Computed values

Si(100)-2×1 slab with one NH2 on every dimer atom on one side of the row and one H on every dimer atom on the other, reaction N-H* + ZrCl4 → N-ZrCl3* + HCl (first ligand exchange), cell area 1.18 nm² by transition-state theory on rev-vdW-DF2//r2SCAN+rVV10 (remark: r2SCAN+rVV10 missed its lab check on barriers; a higher saddle may lie on the way; the products lie above the transition state) => log10 of the number of barrier crossings per second per free site from the gas at 1 Torr and 400 °C 4.2, log10(kf/s⁻¹) at 100 °C starting from the adsorbed pre-reaction complex -0.4, log10(kf/s⁻¹) at 200 °C starting from the adsorbed pre-reaction complex 2.2, log10(kf/s⁻¹) at 300 °C starting from the adsorbed pre-reaction complex 3.9, log10(kf/s⁻¹) at 400 °C starting from the adsorbed pre-reaction complex 5.1
low-cristobalite SiO2(101) with 4.9 single silanol groups per square nanometre, reaction O-H* + HfBr4 → O-HfBr3* + HBr (first ligand exchange), 1.63 nm² supercell by transition-state theory on RPBE//r2SCAN+rVV10 (remark: r2SCAN+rVV10 missed its lab check on barriers; a lower path may exist) => log10 of the number of barrier crossings per second per free site from the gas at 1 Torr, 100 °C -12.2, log10 of the number of barrier crossings per second per free site from the gas at 1 Torr, 200 °C -9.8, log10 of the number of barrier crossings per second per free site from the gas at 1 Torr, 300 °C -8.2, log10 of the number of barrier crossings per second per free site from the gas at 1 Torr, 400 °C -7.0